First-principles data

| Compound | Symmetry | Case | Functional | Average volume per atom [A^3/atom] |
|---|---|---|---|---|
| ordered BaMg0.75Zn0.25 | P4/mmm, No. 123 | -1.2% isotropic strain within the (001) plane | r²SCAN+SOC | 39 |